{"formula": "Mo (bcc) sigma-5 (310)[001] symmetric tilt boundary containing Nb", "case": "solute replacing Mo at 2.1 Å from the GB plane, coverage of 1 atom per 0.78 nm²", "xc": "r2SCAN", "remark": "this method missed its lab check", "energy change on moving the solute from a substitutional site in bulk Mo to the segregation site [eV]": 0.09}